DFT results

When H2O adsorbed on hydroxylated monoclinic HfO2(-111), with 2.3 terminal OH, 2.3 bridging OH and 2.3 H2O per nm² (coverage 0.76 per nm², intact) is calculated with RPBE-D3//r²SCAN+rVV10 (remark: not checked against measurements), the adsorption energy (negative if bound) is -0.77 eV.
We ran RPBE-D3//r²SCAN+rVV10 on N2H4/a-SiO2 (dried surface, strained exposed Si, 1.4 free OH nm⁻²) (coverage 0.69 per nm², intact) (remark: the same calculation in r2SCAN+rVV10 missed its lab check; one small patch, and a learned potential made the glass; the surface is metastable, as it has a lower form) and found that its adsorption energy (negative if bound) is -1.61 eV.